Relaxed structures from a DFT study of C2H5 adsorbed on Ir(111) precovered with 11.6 F per nm²

They can include metastable forms and reference structures, such as a clean host or a free molecule. Learned potentials proposed many of the starting structures, and made any amorphous part.

A slab (C2F12H5Ir96), relaxed in rev-vdW-DF2 with the first 64 atoms held:
115
Lattice="10.9144 0 0 -5.4572 9.4522 0 0 0 27.5" pbc="T T F"
Ir 1.364 0.788 6
Ir 4.093 0.788 6
Ir 6.822 0.788 6
Ir 9.55 0.788 6
Ir 0 3.151 6
Ir 2.729 3.151 6
Ir 5.457 3.151 6
Ir 8.186 3.151 6
Ir -1.364 5.514 6
Ir 1.364 5.514 6
Ir 4.093 5.514 6
Ir 6.822 5.514 6
Ir -2.729 7.877 6
Ir 0 7.877 6
Ir 2.729 7.877 6
Ir 5.457 7.877 6
Ir 0 0 8.228
Ir 2.729 0 8.228
Ir 5.457 0 8.228
Ir 8.186 0 8.228
Ir -1.364 2.363 8.228
Ir 1.364 2.363 8.228
Ir 4.093 2.363 8.228
Ir 6.822 2.363 8.228
Ir -2.729 4.726 8.228
Ir 0 4.726 8.228
Ir 2.729 4.726 8.228
Ir 5.457 4.726 8.228
Ir -4.093 7.089 8.228
Ir -1.364 7.089 8.228
Ir 1.364 7.089 8.228
Ir 4.093 7.089 8.228
Ir 0 1.575 10.456
Ir 2.729 1.575 10.456
Ir 5.457 1.575 10.456
Ir 8.186 1.575 10.456
Ir -1.364 3.938 10.456
Ir 1.364 3.938 10.456
Ir 4.093 3.938 10.456
Ir 6.822 3.938 10.456
Ir -2.729 6.301 10.456
Ir 0 6.301 10.456
Ir 2.729 6.301 10.456
Ir 5.457 6.301 10.456
Ir -4.093 8.665 10.456
Ir -1.364 8.665 10.456
Ir 1.364 8.665 10.456
Ir 4.093 8.665 10.456
Ir 1.364 0.788 12.684
Ir 4.093 0.788 12.684
Ir 6.822 0.788 12.684
Ir 9.55 0.788 12.684
Ir 0 3.151 12.684
Ir 2.729 3.151 12.684
Ir 5.457 3.151 12.684
Ir 8.186 3.151 12.684
Ir -1.364 5.514 12.684
Ir 1.364 5.514 12.684
Ir 4.093 5.514 12.684
Ir 6.822 5.514 12.684
Ir -2.729 7.877 12.684
Ir 0 7.877 12.684
Ir 2.729 7.877 12.684
Ir 5.457 7.877 12.684
Ir 2.719 0.006 14.917
Ir -1.338 2.365 14.922
Ir 4.091 2.366 14.934
Ir 6.829 2.376 14.885
Ir -2.722 4.723 14.944
Ir 5.456 4.728 14.948
Ir -1.357 7.062 14.914
Ir 1.371 7.073 14.929
Ir 6.822 7.084 14.948
Ir 0.011 9.444 14.87
Ir 2.74 9.433 14.895
Ir 5.456 9.446 14.95
Ir 1.371 2.362 14.955
Ir 0.013 4.719 14.957
Ir 2.732 4.726 14.962
Ir 4.093 7.086 14.953
Ir 8.173 1.559 17.018
Ir -1.343 8.671 17.02
Ir 2.766 1.547 17.096
Ir 5.481 1.548 17.084
Ir -0.011 1.566 17.1
Ir -1.37 3.914 17.102
Ir 1.374 3.929 17.107
Ir 4.11 3.919 17.1
Ir 6.833 3.906 17.088
Ir -2.71 6.309 17.093
Ir 0.003 6.325 17.097
Ir 2.718 6.324 17.108
Ir 5.459 6.301 17.097
Ir -4.068 8.664 17.092
Ir 1.329 8.714 17.145
Ir 4.057 8.682 17.102
F 2.848 1.495 19.014
H 5.363 1.509 18.975
F -0.027 1.565 19.001
F -1.391 3.875 19.003
F 1.381 3.917 18.999
F 4.128 3.889 19.003
F 6.837 3.876 19.005
F -2.691 6.336 18.994
F -0.022 6.28 19.01
F 2.716 6.318 19.011
F 5.464 6.299 18.99
F -4.043 8.663 18.994
F 4.075 8.714 19.019
C 1.05 8.997 19.237
H 0.259 8.294 19.537
C 6.203 0.968 19.602
H 7.07 1.64 19.644
H 2.017 8.658 19.643
H 5.635 1.054 20.551

A slab (C2F12H5Ir96), relaxed in rev-vdW-DF2 with the first 64 atoms held:
115
Lattice="10.9144 0 0 -5.4572 9.4522 0 0 0 27.5" pbc="T T F"
Ir 1.364 0.788 6
Ir 4.093 0.788 6
Ir 6.822 0.788 6
Ir 9.55 0.788 6
Ir 0 3.151 6
Ir 2.729 3.151 6
Ir 5.457 3.151 6
Ir 8.186 3.151 6
Ir -1.364 5.514 6
Ir 1.364 5.514 6
Ir 4.093 5.514 6
Ir 6.822 5.514 6
Ir -2.729 7.877 6
Ir 0 7.877 6
Ir 2.729 7.877 6
Ir 5.457 7.877 6
Ir 0 0 8.228
Ir 2.729 0 8.228
Ir 5.457 0 8.228
Ir 8.186 0 8.228
Ir -1.364 2.363 8.228
Ir 1.364 2.363 8.228
Ir 4.093 2.363 8.228
Ir 6.822 2.363 8.228
Ir -2.729 4.726 8.228
Ir 0 4.726 8.228
Ir 2.729 4.726 8.228
Ir 5.457 4.726 8.228
Ir -4.093 7.089 8.228
Ir -1.364 7.089 8.228
Ir 1.364 7.089 8.228
Ir 4.093 7.089 8.228
Ir 0 1.575 10.456
Ir 2.729 1.575 10.456
Ir 5.457 1.575 10.456
Ir 8.186 1.575 10.456
Ir -1.364 3.938 10.456
Ir 1.364 3.938 10.456
Ir 4.093 3.938 10.456
Ir 6.822 3.938 10.456
Ir -2.729 6.301 10.456
Ir 0 6.301 10.456
Ir 2.729 6.301 10.456
Ir 5.457 6.301 10.456
Ir -4.093 8.665 10.456
Ir -1.364 8.665 10.456
Ir 1.364 8.665 10.456
Ir 4.093 8.665 10.456
Ir 1.364 0.788 12.684
Ir 4.093 0.788 12.684
Ir 6.822 0.788 12.684
Ir 9.55 0.788 12.684
Ir 0 3.151 12.684
Ir 2.729 3.151 12.684
Ir 5.457 3.151 12.684
Ir 8.186 3.151 12.684
Ir -1.364 5.514 12.684
Ir 1.364 5.514 12.684
Ir 4.093 5.514 12.684
Ir 6.822 5.514 12.684
Ir -2.729 7.877 12.684
Ir 0 7.877 12.684
Ir 2.729 7.877 12.684
Ir 5.457 7.877 12.684
Ir -1.352 2.378 14.879
Ir 4.086 2.366 14.943
Ir 6.818 2.374 14.895
Ir -2.727 4.733 14.945
Ir -4.087 7.079 14.948
Ir 1.364 7.075 14.935
Ir -5.435 9.437 14.879
Ir -0.013 9.434 14.907
Ir 2.718 9.438 14.862
Ir -2.718 9.451 14.946
Ir 1.365 2.361 14.96
Ir 0.007 4.728 14.957
Ir 2.729 4.729 14.965
Ir 5.449 4.727 14.95
Ir -1.357 7.08 14.952
Ir 4.086 7.09 14.957
Ir -0.014 1.551 17.05
Ir 8.17 1.575 16.988
Ir 4.085 8.691 17.047
Ir 2.733 1.569 17.104
Ir 5.487 1.551 17.093
Ir -1.363 3.896 17.096
Ir 1.361 3.922 17.11
Ir 4.106 3.923 17.107
Ir 6.826 3.909 17.091
Ir -2.728 6.287 17.096
Ir 0.012 6.309 17.104
Ir 2.726 6.337 17.114
Ir 5.447 6.31 17.101
Ir -4.105 8.668 17.078
Ir -1.353 8.665 17.094
Ir 1.394 8.718 17.139
F 9.862 0.598 18.75
H 5.321 1.339 18.948
F 2.742 1.563 19.014
F -1.372 3.767 19.005
F 1.354 3.893 19.009
F 4.125 3.893 19.01
F 6.839 3.879 19.008
F -2.73 6.277 18.989
F -0.007 6.276 19.011
F 5.441 6.332 19
F 2.742 6.361 19.025
F -4.156 8.693 18.983
F -1.424 8.653 19.007
C 1.336 9.046 19.238
C 6.232 0.943 19.595
H 0.718 8.205 19.577
H 2.366 8.936 19.605
H 6.963 1.756 19.682
H 5.603 0.909 20.507

A slab (C2F12H5Ir96), relaxed in rev-vdW-DF2 with the first 64 atoms held:
115
Lattice="10.9144 0 0 -5.4572 9.4522 0 0 0 27.5" pbc="T T F"
Ir 1.364 0.788 6
Ir 4.093 0.788 6
Ir 6.822 0.788 6
Ir 9.55 0.788 6
Ir 0 3.151 6
Ir 2.729 3.151 6
Ir 5.457 3.151 6
Ir 8.186 3.151 6
Ir -1.364 5.514 6
Ir 1.364 5.514 6
Ir 4.093 5.514 6
Ir 6.822 5.514 6
Ir -2.729 7.877 6
Ir 0 7.877 6
Ir 2.729 7.877 6
Ir 5.457 7.877 6
Ir 0 0 8.228
Ir 2.729 0 8.228
Ir 5.457 0 8.228
Ir 8.186 0 8.228
Ir -1.364 2.363 8.228
Ir 1.364 2.363 8.228
Ir 4.093 2.363 8.228
Ir 6.822 2.363 8.228
Ir -2.729 4.726 8.228
Ir 0 4.726 8.228
Ir 2.729 4.726 8.228
Ir 5.457 4.726 8.228
Ir -4.093 7.089 8.228
Ir -1.364 7.089 8.228
Ir 1.364 7.089 8.228
Ir 4.093 7.089 8.228
Ir 0 1.575 10.456
Ir 2.729 1.575 10.456
Ir 5.457 1.575 10.456
Ir 8.186 1.575 10.456
Ir -1.364 3.938 10.456
Ir 1.364 3.938 10.456
Ir 4.093 3.938 10.456
Ir 6.822 3.938 10.456
Ir -2.729 6.301 10.456
Ir 0 6.301 10.456
Ir 2.729 6.301 10.456
Ir 5.457 6.301 10.456
Ir -4.093 8.665 10.456
Ir -1.364 8.665 10.456
Ir 1.364 8.665 10.456
Ir 4.093 8.665 10.456
Ir 1.364 0.788 12.684
Ir 4.093 0.788 12.684
Ir 6.822 0.788 12.684
Ir 9.55 0.788 12.684
Ir 0 3.151 12.684
Ir 2.729 3.151 12.684
Ir 5.457 3.151 12.684
Ir 8.186 3.151 12.684
Ir -1.364 5.514 12.684
Ir 1.364 5.514 12.684
Ir 4.093 5.514 12.684
Ir 6.822 5.514 12.684
Ir -2.729 7.877 12.684
Ir 0 7.877 12.684
Ir 2.729 7.877 12.684
Ir 5.457 7.877 12.684
Ir 2.725 0.003 14.942
Ir 5.472 0.014 14.907
Ir 9.555 2.334 14.921
Ir 1.37 2.358 14.948
Ir 4.093 2.361 14.949
Ir 6.831 2.359 14.942
Ir 0.021 4.713 14.882
Ir 2.736 4.723 14.946
Ir 8.173 4.727 14.909
Ir -4.093 7.094 14.949
Ir -1.37 7.089 14.887
Ir 1.389 7.099 14.897
Ir 2.741 9.45 14.936
Ir 5.453 4.726 14.95
Ir 4.099 7.091 14.955
Ir -5.452 9.443 14.963
Ir -1.349 3.957 17.033
Ir -0.008 6.288 17.016
Ir -0.004 1.589 17.101
Ir 2.734 1.565 17.096
Ir 5.466 1.57 17.088
Ir 8.193 1.576 17.097
Ir 4.087 3.94 17.09
Ir 6.855 3.942 17.087
Ir 1.331 3.957 17.093
Ir -2.679 6.289 17.088
Ir 2.7 6.309 17.099
Ir 5.468 6.303 17.098
Ir -1.331 8.643 17.091
Ir 1.321 8.632 17.134
Ir -4.067 8.653 17.105
Ir 4.072 8.66 17.113
H -1.298 8.926 18.928
F 2.747 1.546 19.003
F -0.009 1.606 19.002
F 8.225 1.631 19.01
F 5.432 1.663 18.999
F 4.085 3.944 18.982
F 6.884 3.95 18.988
F 1.231 4.011 19.007
F -2.603 6.246 19.018
F 2.728 6.239 19.014
F 5.479 6.298 18.99
F -4.027 8.649 19.008
F 4.075 8.663 19.015
C 0.973 8.58 19.225
H 6.835 0.093 19.555
H 1.602 7.753 19.587
C -0.472 8.375 19.583
H -0.791 7.333 19.703
H -0.773 8.966 20.472

A slab (C2F12H5Ir96), relaxed in rev-vdW-DF2 with the first 64 atoms held:
115
Lattice="10.9144 0 0 -5.4572 9.4522 0 0 0 27.5" pbc="T T F"
Ir 1.364 0.788 6
Ir 4.093 0.788 6
Ir 6.822 0.788 6
Ir 9.55 0.788 6
Ir 0 3.151 6
Ir 2.729 3.151 6
Ir 5.457 3.151 6
Ir 8.186 3.151 6
Ir -1.364 5.514 6
Ir 1.364 5.514 6
Ir 4.093 5.514 6
Ir 6.822 5.514 6
Ir -2.729 7.877 6
Ir 0 7.877 6
Ir 2.729 7.877 6
Ir 5.457 7.877 6
Ir 0 0 8.228
Ir 2.729 0 8.228
Ir 5.457 0 8.228
Ir 8.186 0 8.228
Ir -1.364 2.363 8.228
Ir 1.364 2.363 8.228
Ir 4.093 2.363 8.228
Ir 6.822 2.363 8.228
Ir -2.729 4.726 8.228
Ir 0 4.726 8.228
Ir 2.729 4.726 8.228
Ir 5.457 4.726 8.228
Ir -4.093 7.089 8.228
Ir -1.364 7.089 8.228
Ir 1.364 7.089 8.228
Ir 4.093 7.089 8.228
Ir 0 1.575 10.456
Ir 2.729 1.575 10.456
Ir 5.457 1.575 10.456
Ir 8.186 1.575 10.456
Ir -1.364 3.938 10.456
Ir 1.364 3.938 10.456
Ir 4.093 3.938 10.456
Ir 6.822 3.938 10.456
Ir -2.729 6.301 10.456
Ir 0 6.301 10.456
Ir 2.729 6.301 10.456
Ir 5.457 6.301 10.456
Ir -4.093 8.665 10.456
Ir -1.364 8.665 10.456
Ir 1.364 8.665 10.456
Ir 4.093 8.665 10.456
Ir 1.364 0.788 12.684
Ir 4.093 0.788 12.684
Ir 6.822 0.788 12.684
Ir 9.55 0.788 12.684
Ir 0 3.151 12.684
Ir 2.729 3.151 12.684
Ir 5.457 3.151 12.684
Ir 8.186 3.151 12.684
Ir -1.364 5.514 12.684
Ir 1.364 5.514 12.684
Ir 4.093 5.514 12.684
Ir 6.822 5.514 12.684
Ir -2.729 7.877 12.684
Ir 0 7.877 12.684
Ir 2.729 7.877 12.684
Ir 5.457 7.877 12.684
Ir 0.003 0 14.947
Ir 4.101 2.338 14.912
Ir 6.833 2.349 14.923
Ir -1.36 2.358 14.948
Ir 1.369 2.358 14.946
Ir -2.708 4.711 14.901
Ir 0.004 4.725 14.948
Ir 2.716 4.736 14.909
Ir 5.474 4.719 14.858
Ir -4.083 7.106 14.892
Ir -1.346 7.092 14.94
Ir 4.093 7.095 14.934
Ir -2.72 9.448 14.947
Ir 8.191 0.001 14.962
Ir 1.37 7.095 14.954
Ir 0.014 9.451 14.959
Ir 4.103 3.937 17.013
Ir 0.006 1.568 17.093
Ir 2.751 1.582 17.094
Ir 5.466 1.62 17.099
Ir 8.172 1.608 17.103
Ir -1.375 3.936 17.088
Ir 1.395 3.939 17.089
Ir 6.785 4.004 17.126
Ir -2.713 6.297 17.074
Ir 0.004 6.296 17.101
Ir 2.761 6.279 17.093
Ir 5.456 6.26 17.08
Ir -4.088 8.636 17.085
Ir 4.11 8.644 17.1
Ir -1.359 8.662 17.105
Ir 1.374 8.666 17.112
C 6.394 5.124 18.93
H 5.502 5.905 18.939
H -2.576 6.403 18.943
F 0.018 1.559 18.986
F 2.763 1.601 18.996
F 8.165 1.619 19.006
F 5.459 1.723 19.017
F -1.331 3.903 19.002
F 1.429 3.934 18.991
F 2.865 6.215 19.01
F -0.022 6.288 19.009
F -4.1 8.567 19.004
F -1.375 8.63 19.012
F 4.124 8.617 19.003
F 1.378 8.662 19.005
H 5.923 4.341 19.555
C -3.343 5.795 19.587
H -2.679 5.068 20.07
H -3.651 6.617 20.253
